Relaxed structures from a DFT study of the aqueous cleavage of the Sn-N bond of SnF3-NHSn(OH)3 (a cluster model of the oxidised surface of a nitride of Sn) by H3PO4; 3 further explicit waters

They can include metastable forms and fragments. Learned potentials proposed many of the starting structures.

The reactants' complex (3 F, 13 H, 1 N, 10 O, 1 P and 2 Sn atoms, singlet), relaxed in B3LYP-D4 in a continuum of water:
30
pbc="F F F"
O 2.536 -0.787 -3.07
Sn 1.581 -0.272 -1.414
O 2.304 0.656 0.202
O 0.636 1.39 -2.119
N -0.124 -1.368 -0.778
Sn -0.541 -1.829 1.336
F -0.839 -2.255 3.257
F -1.241 -3.614 0.773
F 1.318 -2.647 1.46
O -0.581 3.004 -0.625
P -1.565 2.46 0.447
O -2.573 3.685 0.54
O -0.969 2.132 1.778
O -2.326 1.251 -0.181
O 0.439 -0.026 1.985
O -2.333 -0.883 1.136
O 2.771 -1.96 -0.571
H 2.292 -0.187 -3.795
H 2.218 1.622 0.122
H 0.179 1.252 -2.965
H -0.95 -0.87 -1.134
H -2.352 0.379 0.392
H -3.204 3.634 1.28
H -0.095 2.31 -1.232
H -0.158 0.796 1.953
H 1.239 0.235 1.438
H 2.345 -2.333 0.25
H -2.809 -0.8 1.979
H -0.113 -2.272 -1.267
H 2.914 -2.705 -1.18

The products' complex (3 F, 13 H, 1 N, 10 O, 1 P and 2 Sn atoms, singlet), relaxed in B3LYP-D4 in a continuum of water:
30
pbc="F F F"
O -0.956 1.36 2.497
Sn 0.538 -0.208 2.116
O 1.262 -0.179 3.967
O -0.893 -1.572 1.905
N 1.964 -1.707 1.432
Sn 0.418 -0.559 -2.276
F 0.971 -2.125 -1.169
F -1.228 -1.565 -2.885
F 1.548 -1.224 -3.766
O -3.093 -0.482 -1.217
P -2.146 0.692 -0.715
O -0.709 0.125 -0.644
O -2.159 1.815 -1.819
O -2.668 1.211 0.58
O 2.086 0.443 -1.376
O 1.55 1.142 1.02
O -0.113 1.149 -3.247
H -1.687 1.358 1.783
H 0.814 0.472 4.533
H -1.776 -1.168 1.906
H 1.732 -1.975 0.459
H -2.658 -1.029 -1.914
H -0.243 1.007 -4.199
H -1.418 1.675 -2.506
H 2.405 1.212 -1.88
H 1.927 -2.552 2.012
H 1.112 2.009 1.01
H 2.928 -1.36 1.448
H -1.4 1.272 3.359
H 1.894 0.764 -0.415

An intermediate (3 F, 13 H, 1 N, 10 O, 1 P and 2 Sn atoms, singlet), relaxed in B3LYP-D4 in a continuum of water:
30
pbc="F F F"
O 0.877 -2.45 -3.338
Sn 0.722 -1.348 -1.704
O 2.454 -0.579 -1.026
O 0.583 0.555 -2.812
N -1.306 -0.901 -1.202
Sn -1.791 -0.158 0.783
F -2.087 0.422 2.676
F -3.487 -1.196 0.815
F -2.693 1.465 0.08
O 0.069 0.708 0.82
P 0.733 2.011 0.312
O 0.528 3.154 1.35
O 0.279 2.421 -1.057
O 2.285 1.7 0.337
O -0.552 2.466 3.56
O -0.772 -1.878 1.608
O 0.6 -2.839 -0.312
H 0.866 -1.909 -4.146
H 2.877 -1.206 -0.414
H 1.361 0.744 -3.365
H -1.668 -0.22 -1.881
H 2.476 0.866 -0.195
H 0.136 2.878 2.263
H 0.466 1.36 -2.188
H -1.117 1.696 3.318
H 0.086 2.125 4.206
H -1.354 -2.538 2.023
H 1.461 -3.217 -0.068
H -1.845 -1.763 -1.359
H -0.187 -2.369 0.913

An intermediate (3 F, 13 H, 1 N, 10 O, 1 P and 2 Sn atoms, singlet), relaxed in B3LYP-D4 in a continuum of water:
30
pbc="F F F"
O 1.813 -2.346 -1.645
Sn 0.559 -0.904 -1.065
O 1.583 -0.603 0.696
O 1.248 0.773 -1.994
N -1.171 0.229 -0.494
Sn -1.718 0.703 1.539
F -3.337 1.622 0.836
F -2.527 -1.164 1.508
F -2.368 1.056 3.375
O -0.514 2.357 1.509
P 0.82 2.929 0.959
O 1.104 4.287 1.479
O 0.746 2.945 -0.621
O 1.99 1.935 1.345
O -0.722 -1.35 -2.881
O -0.092 -0.31 2.568
O -0.721 -2.515 -0.126
H 1.582 -2.688 -2.524
H 2.357 -1.181 0.791
H 1.007 2.109 -1.135
H -1.122 1.122 -0.998
H 1.881 0.976 1.065
H 0.668 -0.553 1.928
H 2.172 0.688 -2.28
H -0.891 -2.293 -3.056
H -0.377 -0.976 -3.711
H -1.386 -2.217 0.542
H -0.228 -3.253 0.273
H -1.985 -0.253 -0.891
H -0.372 -1.129 3.011

A reactant or product on its own (3 F, 2 H, 4 O, 1 P and 1 Sn atoms, singlet), relaxed in B3LYP-D4 in a continuum of water:
11
pbc="F F F"
O -1.613 -1.917 -0.975
P -0.893 -0.644 -0.847
O -0.734 0.03 -2.265
O -1.508 0.428 0.144
O 0.564 -0.78 -0.253
Sn 1.465 0.127 1.229
F 3.261 -0.548 1.297
F 0.626 -0.252 2.917
F 1.547 2.035 1.007
H -0.264 0.884 -2.286
H -2.453 0.638 0.032
